At the PBEsol level, TiWO4 (Imm2) shows a Debye temperature from elastic constants of 334.3 K. According to PBE, NbTaCN (P4/mmm) has a Debye temperature from elastic constants of 598.4 K. At the r²SCAN+rVV10 level, AlIn2YN4 (P2/m) shows a Debye temperature from elastic constants of 566.9 K. At the PBE+D3(BJ) level, ZnCuLa (Imm2) shows a Debye temperature from elastic constants of 189.9 K. According to LDA, BeCd2Se3 (P3m1) has a Debye temperature from elastic constants of 212.4 K. At the PBE level, In3BP2As2 (R3m) shows a Debye temperature from elastic constants of 273.7 K. At the PBE level, AuInSb2 (P3m1) shows a Debye temperature from elastic constants of 85.24 K. At the LDA level, LiNaCl2 (P4/mmm) shows a Debye temperature from elastic constants of 382.1 K. At the PBE level, Al4PAs2Sb (I-42m) shows a Debye temperature from elastic constants of 381.6 K. According to LDA, SnSiO4 (I-4m2) has a Debye temperature from elastic constants of 553.1 K. According to MACE-MPA-0 (machine-learned potential), PtFeNi2 (Pmmm) (remark: not the ground state) has a Debye temperature from elastic constants of 365.3 K. According to PET-OMAD-S (machine-learned potential), AlGa2As3 (I-4m2) has a Debye temperature from elastic constants of 324.6 K. At the PET-OMAD-S (machine-learned potential) level, In4PSb3 (Cm) shows a Debye temperature from elastic constants of 196.3 K. At the GFN1-xTB (tight binding) level, Ga6P4AsSb (Cm) shows a Debye temperature from elastic constants of 323.0 K. According to PET-OMAD-S (machine-learned potential), In4P2AsSb (Cm) has a Debye temperature from elastic constants of 237.3 K. According to PBEsol, CoMoSi (F-43m) has a Debye temperature from elastic constants of 485.4 K. According to PET-MAD-S 1.6 (machine-learned potential), In3PAs2 (Cmc21) has a Debye temperature from elastic constants of 252.1 K. At the PBEsol level, CdSrNa2Sb2 (Pmc21) shows a Debye temperature from elastic constants of 196.2 K. According to PBE, GeSiS4 (I-4) has a Debye temperature from elastic constants of 279.8 K. At the AM05 level, HfPN3 (Amm2) shows a Debye temperature from elastic constants of 467.7 K. At the PBEsol level, Al2ScLaO6 (P-3m1) shows a Debye temperature from elastic constants of 562.6 K. At the PBE level, bcc Fe (Im-3m) shows a Debye temperature from elastic constants of 477.6 K. Experiment gives Fe (Im-3m) a Debye temperature of 470 K (α). At the PBEsol level, hexagonal diamond Si shows a Debye temperature from elastic constants of 617.9 K. Experiment gives Si (phase not stated) a Debye temperature of 625 K (100 to 300 K, calorimetric, chosen to fit specific heat at 100-300 K). According to PBE, ScLaSi2O7 (C2) has a Debye temperature from elastic constants of 522.7 K. At the SevenNet-0 (machine-learned potential) level, TiHfPb2O6 (P4mm) shows a Debye temperature from elastic constants of 306.0 K. At the PBEsol level, Ga2InAlO6 (P-3m1) shows a Debye temperature from elastic constants of 547.1 K. At the SCAN level, Rh (Fm-3m) shows a Debye temperature from elastic constants of 502.2 K. When Rh (Fm-3m) is measured, the Debye temperature is 480 K (low-temperature value). According to PBEsol, Al2CuRh (P4/mmm) has a Debye temperature from elastic constants of 449.0 K. According to LDA, Ni (Fm-3m) has a Debye temperature from elastic constants of 521.7 K. Experiment gives it a Debye temperature of 440 K (calorimetric). At the SevenNet-l3i5 (machine-learned potential) level, RuCuBaAs2 (I-4m2) shows a Debye temperature from elastic constants of 222.8 K. At the PET-OMat-S+D3(BJ) (machine-learned potential) level, AlGa4In2N7 (Imm2) shows a Debye temperature from elastic constants of 541.9 K. According to optB88-vdW, HgZnS2 (P3m1) has a Debye temperature from elastic constants of 217.0 K.